hydroxylated wurtzite ZnO(0001) surface with 5.6 OH per nm² in bridge sites, surface Zn atom (bonded to 3 O, and to N of the adsorbate; 1.3 Å below the adsorbate-free surface's top heavy atom) beside intact adsorbed HNMe2, adsorption density 0.92 nm⁻² by r2SCAN+rVV10 (remark: the slab has an unscreened polarization field; a bond of the surface opens) → shortest bond length Zn-O 1.94 Å, longest bond length Zn-O 1.95 Å, bond length Zn-N (to the adsorbate) 2.11 Å